HSE06 on r²SCAN geometries predicts that an O atom (bonded to 3 In and 1 Zn; 2.56 Å from the defect) at an O vacancy with one H 2.7 Å away (charge -1; as H on metal; the missing O was bonded to 3 In and 1 Zn; the metals nearest to the vacant site are In at 1.5 Å, In at 2.1 Å, Zn at 2.2 Å, In at 2.4 Å and In at 3.7 Å) in amorphous In-Zn-O with In:Zn = 2:1 (remark: such values missed their lab check; a learned potential made the glass; it may ionize in a larger cell; metals trap two of the electrons, and in HSE06 such forms are almost never as stable as charge +1) has a quadrupole coupling C_Q of ¹⁷O of 3.25 MHz. HSE06 on r²SCAN geometries gives an O atom (bonded to 2 In and 2 Zn; 3.37 Å from the defect) at an O vacancy (charge 0; the missing O was bonded to 3 In; nearest metals In at 1.9 Å, In at 1.9 Å, In at 2.3 Å, Zn at 3.5 Å and Zn at 3.5 Å) in a-In–Ga–Zn–O with cation ratio In:Ga:Zn = 3:1:2 (remark: such values missed their lab check; a learned potential made the glass) a quadrupole coupling C_Q of ¹⁷O of -2.20 MHz. HSE06 on r²SCAN geometries predicts that an O atom (bonded to 1 In and 2 Ga; 3.10 Å from the defect) at an O vacancy with one H 2.1 Å away (charge -1; as H on metal; the missing O was bonded to 1 In and 2 Ga; the metals nearest to the vacant site are Ga at 1.6 Å, Ga at 1.6 Å, In at 2.3 Å, Ga at 3.5 Å and Ga at 3.8 Å) in a-In–Ga–Zn–O with cation ratio In:Ga:Zn = 2:3:1 (remark: such values missed their lab check; a learned potential made the glass; metals trap two of the electrons, and in HSE06 such forms are almost never as stable as charge +1) has a quadrupole coupling C_Q of ¹⁷O of 5.91 MHz. r²SCAN with semicore states predicts that an O atom (bonded to 2 In and 1 Ga at 1.86 to 2.18 Å) in amorphous In-Ga-O with In:Ga = 1:1 (undefected host, quenched structure no. 5) (remark: such values missed their lab check; a learned potential made the glass) has a quadrupole coupling C_Q of ¹⁷O of 5.43 MHz. HSE06 on r²SCAN geometries predicts that an O atom (bonded to 2 In and 1 Ga; 2.71 Å from the defect) at interstitial H (charge +1; as a hydroxyl; nearest metals Ga at 2.3 Å, Ga at 2.6 Å, In at 2.7 Å, Zn at 3.2 Å and In at 3.2 Å) in a-In–Ga–Zn–O with cation ratio In:Ga:Zn = 4:1:1 (remark: such values missed their lab check; a learned potential made the glass) has a quadrupole coupling C_Q of ¹⁷O of 3.47 MHz. DFT-r2SCAN gives an O atom (bonded to 3 Ga; to 2 Ga and 1 Zn without the defect; 2.86 Å from the defect) at an O vacancy (charge 0; the missing O was bonded to 3 Ga; nearest metals Ga at 1.4 Å, Ga at 1.9 Å, Ga at 2.7 Å, Zn at 3.2 Å and Ga at 3.5 Å) in amorphous Ga-Zn-O with Ga:Zn = 2:1 (remark: such values missed their lab check; a learned potential made the glass) a quadrupole coupling C_Q of ¹⁷O of 5.20 MHz and a field-gradient asymmetry η of 0.14. LAK on r²SCAN geometries predicts that an O atom (bonded to 3 In and 1 Ga; 2.45 Å from the defect) at an O vacancy (charge +2; the missing O was bonded to 2 In and 2 Ga; nearest metals Ga at 2.0 Å, Ga at 2.1 Å, In at 2.6 Å, In at 2.7 Å and In at 3.6 Å) in amorphous In-Ga-O with In:Ga = 3:1 (remark: such values missed their lab check; a learned potential made the glass) has a quadrupole coupling C_Q of ¹⁷O of 2.70 MHz. LAK on r²SCAN geometries predicts that an O atom (bonded to 3 Ga; 2.43 Å from the defect) at interstitial H (charge +1; as a hydroxyl; nearest metals Ga at 2.4 Å, Ga at 2.4 Å, Ga at 2.8 Å, Ga at 3.0 Å and Ga at 3.1 Å) in amorphous Ga-Zn oxide (Ga:Zn = 5:1) (remark: such values missed their lab check; a learned potential made the glass) has a quadrupole coupling C_Q of ¹⁷O of 4.04 MHz. DFT-r2SCAN gives an O atom (of a hydroxyl; neighbours Zn at 2.09 Å (which has 5 O), In at 2.20 Å (6 O), In at 2.29 Å (5 O); H at 0.969 Å; 0.97 Å from the defect) at interstitial H (charge -1; as a hydroxyl; nearest metals Zn at 2.5 Å, In at 2.6 Å, In at 2.8 Å, In at 2.9 Å and In at 3.3 Å) in a-In–Ga–Zn–O with cation ratio In:Ga:Zn = 10:1:1 (remark: such values missed their lab check; a learned potential made the glass; it may ionize in a larger cell; metals trap two of the electrons, and in HSE06 such forms are almost never as stable as charge +1) a quadrupole coupling C_Q of ¹⁷O of -6.54 MHz and a field-gradient asymmetry η of 0.35. HSE06 on r²SCAN geometries predicts that an O atom (bonded to 1 In, 1 Ga and 2 Zn; 2.74 Å from the defect) at interstitial H (charge -1; as H on metal; nearest metals Ga at 1.8 Å, In at 1.9 Å, Ga at 3.1 Å, Ga at 3.3 Å and Ga at 3.3 Å) in a-In–Ga–Zn–O with cation ratio In:Ga:Zn = 1:3:2 (remark: such values missed their lab check; a learned potential made the glass; usually not the lowest form at this charge; includes a lasting rearrangement of the glass) has a quadrupole coupling C_Q of ¹⁷O of -2.04 MHz. LAK on r²SCAN geometries predicts that an O atom (bonded to 2 In and 2 Ga; 2.99 Å from the defect) at interstitial H (charge -1; as H on metal; nearest metals Ga at 1.8 Å, In at 1.9 Å, Ga at 2.5 Å, Ga at 2.9 Å and Ga at 3.1 Å) in amorphous In-Ga-O with In:Ga = 2:1 (remark: such values missed their lab check; a learned potential made the glass; usually not the lowest form at this charge; the sign means little, as η is near 1) has a quadrupole coupling C_Q of ¹⁷O of -1.27 MHz. LAK on r²SCAN geometries gives an O atom (bonded to 3 In and 1 Zn; 3.07 Å from the defect) at an O vacancy (charge +2; the missing O was bonded to 3 In; nearest metals In at 2.3 Å, In at 2.5 Å, In at 3.2 Å, In at 3.6 Å and In at 3.7 Å) in amorphous In-Zn-O with In:Zn = 5:1 (remark: such values missed their lab check; a learned potential made the glass; includes a lasting rearrangement of the glass) a quadrupole coupling C_Q of ¹⁷O of -1.79 MHz.